We ran HSE06+D3 on silver beryllium gallium telluride (AgBe2GaTe4) (I-4, No. 82) and found that its calculated smallest direct gap is 1.76 eV, its bandgap calculated with spin–orbit coupling (SOC) is 1.34 eV, its ρ is 5.90 g/cm^3 and its formation energy ΔEcp relative to the most competing phases is 30 meV/atom. When calcium iridium oxide (CaIrO3) (P21/c, No. 14) (without spin polarization) is calculated with r2SCAN meta-GGA, the ρ is 8.20 g/cm^3 and the cohesive energy is 5.40 eV atom⁻¹. When sodium magnesium aluminum hydride (NaMgAlH6) (P321, No. 150) is calculated with HSE06 hybrid DFT, the calculated smallest direct gap is 3.79 eV. When Ru8Al3Ge4Si3 (P4/nmm, No. 129) is calculated with r2SCAN meta-GGA, the ρ is 8.49 g/cm^3, the formation energy ΔEcp relative to the most competing phases is 31 meV/atom, the cohesive energy is 5.61 eV atom⁻¹ and the N(EF) is 0.18 per eV per atom. When MgHgGeSiAsP3 (P1, No. 1) is calculated with r2SCAN+rVV10, the ρ is 4.65 g/cm^3 and the cohesive energy is 3.39 eV atom⁻¹. We ran r2SCAN+rVV10 on Ta2NiS6 (Cc) and found that its ΔHf is -0.96 eV atom⁻¹. We ran r2SCAN meta-GGA on ordered InAs0.8P0.2 (I-4, No. 82) and found that its ρ is 5.39 g/cm^3, its formation energy ΔEcp relative to the most competing phases is 2 meV/atom and its cohesive energy is 3.07 eV atom⁻¹. We ran DFT (PBEsol) on NaSiTe2 (P-421c, No. 114) and found that its magnetic moment per atom is 0.00 μB/atom. We ran r2SCAN meta-GGA on strontium lanthanum vanadium oxide (Sr2LaV2O7) (C2/m, No. 12) and found that its G is 93 GPa and its modulus of elasticity is 235 GPa. When the (111) facet of Mn4GeP (Pnma, No. 62) is calculated with r2SCAN meta-GGA, the work function φ is 3.74 eV. When titanium gold nitride (Ti4Au6N3) (R-3m, No. 166) is calculated with r2SCAN meta-GGA, the ΔHf is -0.99 eV atom⁻¹. When 1T-TiSeS is calculated with r2SCAN+rVV10, the V/N is 20.7 Å³ per atom. We ran r2SCAN+rVV10 on Ba4SbTe2Br (I4/mmm) and found that its incompressibility is 30 GPa. We ran HSE06 hybrid DFT on Cu3PaSe4 (P-43m) and found that its calculated smallest direct gap is 1.27 eV and its bandgap calculated with spin–orbit coupling (SOC) is 1.22 eV. We ran r2SCAN+rVV10 on strontium nitride (SrN2) (I4/mmm, No. 139) and found that its ρ is 4.21 g/cm^3, its formation energy ΔEcp relative to the most competing phases is -204 meV/atom and its cohesive energy is 4.58 eV atom⁻¹. We ran r2SCAN meta-GGA on CaYSc2Si2S2 (Pmmn, No. 59) and found that its ΔHf is -1.62 eV atom⁻¹.